{"compound": "gaseous Ru(CO)2(PMe3)", "system": "name: dicarbonyl(trimethylphosphine)ruthenium", "method": "binary-encounter-Bethe (BEB) theory on Hartree-Fock orbitals with an ωB97M-V threshold", "remark": "not checked against measurements; Hartree-Fock's electronic state may differ from DFT's", "peak value of the total electron ionisation cross-section Q_ion [Å²]": 23.8, "electron kinetic energy at the ionisation cross-section peak (E_peak) [eV]": 78}
{"compound": "gaseous Ru(allyl)Br", "system": "name: (allyl)bromoruthenium", "method": "binary-encounter-Bethe (BEB) theory on Hartree-Fock orbitals with an ωB97M-V threshold", "remark": "not checked against measurements; Hartree-Fock's electronic state may differ from DFT's", "peak value of the total electron ionisation cross-section Q_ion [Å²]": 16.2, "electron kinetic energy at the ionisation cross-section peak (E_peak) [eV]": 72}
{"compound": "gaseous GeCl3(OH)", "system": "name: trichloro(hydroxy)germane", "method": "binary-encounter-Bethe (BEB) theory on Hartree-Fock orbitals with an ωB97M-V threshold", "remark": "not checked against measurements", "peak value of the total electron ionisation cross-section Q_ion [Å²]": 12.8, "electron kinetic energy at the ionisation cross-section peak (E_peak) [eV]": 76}
{"compound": "gaseous TiS", "system": "name: titanium monosulfide", "method": "binary-encounter-Bethe (BEB) theory on Hartree-Fock orbitals with an ωB97M-V threshold", "remark": "not checked against measurements; Hartree-Fock's electronic state may differ from DFT's", "peak value of the total electron ionisation cross-section Q_ion [Å²]": 9.40, "electron kinetic energy at the ionisation cross-section peak (E_peak) [eV]": 50}
{"compound": "gaseous TeBr4", "system": "name: tellurium tetrabromide", "method": "binary-encounter-Bethe (BEB) theory on Hartree-Fock orbitals with an ωB97M-V threshold", "remark": "not checked against measurements", "peak value of the total electron ionisation cross-section Q_ion [Å²]": 19.8, "electron kinetic energy at the ionisation cross-section peak (E_peak) [eV]": 62}
{"compound": "gaseous AlH2(SH)", "system": "name: dihydrido(sulfanyl)aluminium", "method": "binary-encounter-Bethe (BEB) theory on Hartree-Fock orbitals with an ωB97M-V threshold", "remark": "not checked against measurements", "peak value of the total electron ionisation cross-section Q_ion [Å²]": 7.94, "electron kinetic energy at the ionisation cross-section peak (E_peak) [eV]": 58}
{"compound": "gaseous SiCl2(SMe2)", "system": "name: dichloro(dimethyl sulfide)silicon", "method": "binary-encounter-Bethe (BEB) theory on Hartree-Fock orbitals with an ωB97M-V threshold", "remark": "not checked against measurements", "peak value of the total electron ionisation cross-section Q_ion [Å²]": 18.7, "electron kinetic energy at the ionisation cross-section peak (E_peak) [eV]": 68}
{"compound": "gaseous HfF4(C2H4)", "system": "name: (ethylene)tetrafluorohafnium", "method": "binary-encounter-Bethe (BEB) theory on Hartree-Fock orbitals with an ωB97M-V threshold", "remark": "not checked against measurements; Hartree-Fock's electronic state may differ from DFT's", "peak value of the total electron ionisation cross-section Q_ion [Å²]": 11.2, "electron kinetic energy at the ionisation cross-section peak (E_peak) [eV]": 106}
{"compound": "gaseous WF6(PMe3)", "system": "name: hexafluoro(trimethylphosphine)tungsten", "method": "binary-encounter-Bethe (BEB) theory on Hartree-Fock orbitals with an ωB97M-V threshold", "remark": "not checked against measurements; Hartree-Fock's electronic state may differ from DFT's", "peak value of the total electron ionisation cross-section Q_ion [Å²]": 19.1, "electron kinetic energy at the ionisation cross-section peak (E_peak) [eV]": 101}
{"compound": "gaseous GeF2(OH)", "system": "name: difluoro(hydroxo)germanium", "method": "binary-encounter-Bethe (BEB) theory on Hartree-Fock orbitals with an ωB97M-V threshold", "remark": "not checked against measurements", "peak value of the total electron ionisation cross-section Q_ion [Å²]": 6.05, "electron kinetic energy at the ionisation cross-section peak (E_peak) [eV]": 104}
{"compound": "gaseous SiF3Br", "system": "name: bromotrifluorosilane", "method": "binary-encounter-Bethe (BEB) theory on Hartree-Fock orbitals with an ωB97M-V threshold", "remark": "not checked against measurements; its ionization threshold is unsure", "peak value of the total electron ionisation cross-section Q_ion [Å²]": 8.12, "electron kinetic energy at the ionisation cross-section peak (E_peak) [eV]": 92}
{"compound": "gaseous WCl", "system": "name: tungsten monochloride", "method": "binary-encounter-Bethe (BEB) theory on Hartree-Fock orbitals with an ωB97M-V threshold", "remark": "not checked against measurements; its ionization threshold is unsure; Hartree-Fock's electronic state may differ from DFT's", "peak value of the total electron ionisation cross-section Q_ion [Å²]": 9.35, "electron kinetic energy at the ionisation cross-section peak (E_peak) [eV]": 62}
{"compound": "gaseous WH2Cl3", "system": "name: trichlorodihydridotungsten", "method": "binary-encounter-Bethe (BEB) theory on Hartree-Fock orbitals with an ωB97M-V threshold", "remark": "not checked against measurements; Hartree-Fock's electronic state may differ from DFT's; a structure keeps a stray imaginary mode", "peak value of the total electron ionisation cross-section Q_ion [Å²]": 14.1, "electron kinetic energy at the ionisation cross-section peak (E_peak) [eV]": 72}
{"compound": "gaseous Mo(NtBu)H", "system": "name: (tert-butylimido)hydridomolybdenum", "method": "binary-encounter-Bethe (BEB) theory on Hartree-Fock orbitals with an ωB97M-V threshold", "remark": "not checked against measurements; Hartree-Fock's electronic state may differ from DFT's", "peak value of the total electron ionisation cross-section Q_ion [Å²]": 17.8, "electron kinetic energy at the ionisation cross-section peak (E_peak) [eV]": 74}
{"compound": "gaseous MoO3", "system": "name: molybdenum trioxide", "method": "binary-encounter-Bethe (BEB) theory on Hartree-Fock orbitals with an ωB97M-V threshold", "remark": "not checked against measurements; Hartree-Fock's electronic state may differ from DFT's", "peak value of the total electron ionisation cross-section Q_ion [Å²]": 7.77, "electron kinetic energy at the ionisation cross-section peak (E_peak) [eV]": 98}
{"compound": "gaseous Ir(NH2)2", "system": "name: diamidoiridium", "method": "binary-encounter-Bethe (BEB) theory on Hartree-Fock orbitals with an ωB97M-V threshold", "remark": "not checked against measurements; Hartree-Fock's electronic state may differ from DFT's", "peak value of the total electron ionisation cross-section Q_ion [Å²]": 11.5, "electron kinetic energy at the ionisation cross-section peak (E_peak) [eV]": 75}